Computed values

Compound & Space group & System & Functional & Result \\
\hline
BaMgGa3 & I-4m2 & - & PBEsol & ρ(300 K) 31.5 μΩ-cm \\
ordered Hf0.5Ti0.5N & I41/amd & at the lattice parameters of HfZrN2 & PBEsol+DMFT & long-time d-shell moment in the paramagnet (maximum over sites) 0.219 μB; largest unscreened (instantaneous) d-shell local moment 1.484 μB; mass enhancement m*/m 1.266 \\